Within rev-vdW-DF2, the band of the Si-O stretch of OH bonded to Hf and Si (one mode per cell) at the reacting site after the step O-H* + Hf(OEt)4 → O-Hf(OEt)3* + EtOH on hydroxylated α-cristobalite SiO2(101) (single silanols, 4.9 OH/nm²) (in-plane cell area of 1.6 nm²) (remark: such values missed their lab check in r2SCAN+rVV10; the product may have lower forms) is found to have a harmonic wavenumber of 853 1/cm. Within r2SCAN+rVV10, the band of the antisymmetric C-H stretch of CH2 bonded to C and Si (mixed with the antisymmetric C-H stretch of CH2 bonded to two C; one mode per cell) at the reacting site after the step O-H* + Si(nPr)Cl3 → O-Si(nPr)Cl2* + HCl on OH-covered monoclinic HfO2(-111) (2.3 terminal OH nm⁻², 2.3 bridging OH nm⁻²) (in-plane cell area of 1.3 nm²) (remark: such values missed their lab check in r2SCAN+rVV10; the product may have lower forms) is found to have a harmonic wavenumber of 3060 1/cm, a Morse estimate of the anharmonic vibrational wave number of 2930 1/cm and a harmonic freq. (deuterated, H → D) of 2267 1/cm. Within PBEsol, C on B's site next to a vacancy of B in h-BN in P63/mmc (at the measured lattice, charge -1, Cs symmetry, local vibrational mode: the only one, mainly a stretch of N-C) is found to have a harmonic wavenumber of 1645 1/cm. The band of the antisymmetric Si-H stretch of SiH2 bonded to two Ge (one mode per cell) at the reacting site before the step SiH2* → SiH* + H* (bridging neighbouring atoms of two dimers in one row (Ge and Ge)) on otherwise clean Si(001)-2×1, with its top layer of Ge (2.4 nm² cell) was studied in PBEsol, where its harmonic wavenumber equals 2095 1/cm. The Si_Ga–Fe_Ga complex in wurtzite gallium nitride in P63mc (charge 0, C1 symmetry, local vibrational mode: the 6th highest of 8, in a phonon gap) was studied in r2SCAN (remark: its lab check passed, but had no case like this), where its harmonic wavenumber equals 404 1/cm and its harmonic frequency with the defect's ²⁸Si replaced by ³⁰Si equals 398 1/cm. Within PBEsol at r2SCAN's lattice, the V_Sc–N_O complex in cubic scandium oxide in Ia-3 (charge +4, C1 symmetry, local vibrational mode: the 2nd highest of 5 found about its light atoms) (remark: its lab check passed, but had no case like this) is found to have a harmonic wavenumber of 1326 1/cm. Within r2SCAN+rVV10, a gain peak (mostly the up-and-down vibration of H bonded to three Mo) in the infrared difference spectrum (after less before, reacting groups only, field normal to the surface, 20 cm-1 line width) of the step H2O → OH* + H* (H2O dissociates at a bond to H) on clean Mo(110) surface (in-plane cell area of 1.1 nm²) (remark: such values missed their lab check in r2SCAN+rVV10; the product may have lower forms) is found to have a harmonic wavenumber of 1269 1/cm. The point defect O_i in bixbyite indium oxide (charge -2, C3 symmetry, local vibrational mode: the 2nd highest of 3, mostly of atoms other than the defect's O) was studied in r2SCAN (remark: its lab check passed, but had no case like this), where its harmonic wavenumber equals 674 1/cm, its harmonic vibrational frequency (80-site supercell, single k-point) equals 694 1/cm and its harmonic vibrational frequency with ¹⁸O substituted for ¹⁶O at the defect O atom equals 673 1/cm.